Task: estimate the r2SCAN+DMFT at 600 K with a fixed double counting, paramagnetic, with an assumed rate for phonons result for Fe6Si2B [P-62m].
Answer: electrical resistivity at 600 K from dynamical mean-field theory 116 μΩ-cm

Q: What does r2SCAN meta-GGA give for Ti8CN2 [C2/m]?
A: The magnetic moment per atom is 0.00 μ_B/atom.

Task: estimate the TASK result for Nb2O5 [C2].
Answer: theoretical E_g,dir^TASK − E_g,fund^TASK 0.60 eV

Task: estimate the r2SCAN meta-GGA result for ordered BeGeAs1.5P0.5 [C2].
Answer: κ_L along the highest-κ direction at room temperature (r2SCAN, BTE) 41.74 W/(m K)

Task: estimate the r2SCAN meta-GGA result for Sc7C5 [C2/m].
Answer: theoretical energy band gap 0.00 eV

Task: estimate the r2SCAN meta-GGA result for Cu2BeSiTe4 [I-4].
Answer: electron-phonon coupling strength calculated with r2SCAN at a hole concentration of 0.1 per atom 0.29, logarithmic average phonon frequency ω_log at 0.1 holes per atom in r2SCAN 12.3 meV, superconducting T_c from an anisotropic r2SCAN calculation at a hole concentration of 0.1 per atom 0.0 K and superconducting T_c at 0.1 holes/atom (r2SCAN) 0.0 K

Q: What does BSE on r2SCAN give for NaDyS2 [R-3m]?
A: The sulfur K-edge XANES linear dichroic signal is 0.09 Mb and the BSE core-exciton binding energy of the first S K-edge peak is -3.0 eV.

Task: estimate the r2SCAN+rVV10 result for the ZnS (11-20) surface [P6_222].
Answer: γ_surf 0.61 J m-2

Q: What does r2SCAN+rVV10 give for Pd6SnBi2 [I4mm]?
A: The ⟨ε_2^inter⟩ (λ = 800–2500 nm) is 56.4, the average 700–1350 nm optical absorption per particle volume for a small spherical nanoparticle in water is 3.5 μm² per μm³ and the average 400–700 nm optical absorption per particle volume for a small spherical nanoparticle in water is 18.2 μm² per μm³.

Task: estimate the r2SCAN+rVV10 result for Cs2Ag2ZrSe4 [P4_2/mcm].
Answer: ρ_calc 5.25 g cm⁻³, energy relative to competing phases -11 meV atom⁻¹ and cohesion energy 3.90 eV atom⁻¹

Q: What does r2SCAN meta-GGA give for Ca2GaSbN4 [Pmn2_1]?
A: The magnetic moment per atom is 0.00 μ_B/atom.

Task: estimate the PBEsol+DMFT at 600 K with no U on the anions result for farringtonite-type Co3(PO4)2 [P2_1/c].
Answer: DMFT-calculated reflectivity R at λ = 633 nm 7 %

Task: estimate the r2SCAN meta-GGA result for Al8SiO14 [Pmc21].
Answer: ρ_calc 2.99 g cm⁻³, energy relative to competing phases 104 meV atom⁻¹ and cohesion energy 6.35 eV atom⁻¹

Task: estimate the r2SCAN+U result for Ni2Mn3O8 [R-3m].
Answer: formation energy -1.65 eV atom⁻¹

Q: What does r2SCAN+rVV10 give for the (111) surface of HgCl2 [Pnma]?
A: The γ_surf is 0.21 J m-2.

Task: estimate the DFT (PBEsol) result for Zr3Co3Tl [Cmcm].
Answer: ω_ln 14.0 meV, λ_L (clean limit) 81 nm, ξ_clean 135 nm, relative spread of the superconducting gap Δ_k across the Fermi surface 51 % and product λ⟨ω²⟩ of EPC constant and mean square phonon frequency 165 meV²

Task: estimate the r2SCAN meta-GGA result for ScNbN2 [P6_3/mmc].
Answer: formation energy -1.87 eV atom⁻¹

Task: estimate the PBEsol+U, on the structure from r2SCAN, of the electrons alone, at long wavelengths result for Mg3MnTe4 [P-4m2].
Answer: double refraction 0.008 and real part of the refractive index 2.417

Q: What does r2SCAN meta-GGA give for the Pt3Au2 (01-12) surface [R-3m] (remark: perhaps lowered by a distortion)?
A: The γ_surf is 1.37 J m-2.

Q: What does r2SCAN meta-GGA give for the Cu2ScSe3 (2 0 -1) surface [C2/m]?
A: The γ_surf is 0.26 J m-2.

Task: estimate the r2SCAN meta-GGA result for β-Nb2N.
Answer: shear modulus 135 GPa and Young's modulus E 348 GPa

Q: What does r2SCAN+rVV10 give for the Cu2MgSiSeS3 (1 1 1) surface [Cm]?
A: The γ_surf is 0.71 J m-2.

Task: estimate the r2SCAN meta-GGA result for Mn2B3 [Cmcm].
Answer: volume 8.2 Å3/atom

Q: What does r2SCAN+rVV10 give for BeCdSn2As4 [I-42m]?
A: The ρ_calc is 5.53 g cm⁻³, the energy relative to competing phases is 10 meV atom⁻¹ and the cohesion energy is 3.26 eV atom⁻¹.

Task: estimate the r2SCAN meta-GGA result for GdInSe2 [R-3m].
Answer: max. atomic moment 7.00 μ_B, net magnetization 0.00 T and magnetic energy difference ΔE = E_other − E_FM (lowest-energy other order) -3 meV per magnetic atom

Q: What does r2SCAN meta-GGA give for Y2CF2 [P-3m1]?
A: The ρ_calc is 5.15 g cm⁻³, the energy relative to competing phases is -105 meV atom⁻¹ and the cohesion energy is 6.23 eV atom⁻¹.

Task: estimate the Boltzmann equation in r2SCAN, with Li's mass set to 1 result for Li2MnV(PO4)2 [P21/m] (temperature: 300, mass of: Li, mass: 1.0).
Answer: average frequency-normalised phonon broadening at room temperature from Boltzmann transport in r2SCAN with a modified mass for one element 3.74 %, relative coherence contribution to the lattice thermal conductivity at room temperature (BTE, r2SCAN, one element's mass changed) 9.59 %, four-phonon contribution to the total scattering rate of heat-carrying phonons at room temperature with one element's mass modified (BTE, r2SCAN) 9.1 % and κ-weighted median phonon MFP at room temperature with mass substitution on one element (Boltzmann transport, r2SCAN meta-GGA) 29.6 nm

Task: estimate the r2SCAN+rVV10 result for AgBi2Se3Cl [P2_1/m].
Answer: shear modulus 19 GPa and Young's modulus E 50 GPa

Q: What does r2SCAN meta-GGA give for the ScNb2O6 (1 0 -1) surface [P2_1/c]?
A: The vacuum work function is 4.38 eV.

Task: estimate the isotropic Eliashberg theory in r2SCAN result for Zr2BS MAX phase.
Answer: r2SCAN-based isotropic Migdal–Eliashberg critical temperature corrected for spin-orbit interaction where applicable 0.3 K

Q: What does HSE06 hybrid DFT give for matlockite-type BaBrF [P4/nmm]?
A: The highest principal lattice thermal conductivity at room temperature from the Peierls–Boltzmann equation with the HSE06 hybrid functional is 1.97 W/(m K).

Task: estimate the r2SCAN meta-GGA result for TiAg2 [P4/nmm].
Answer: volume 17.2 Å3/atom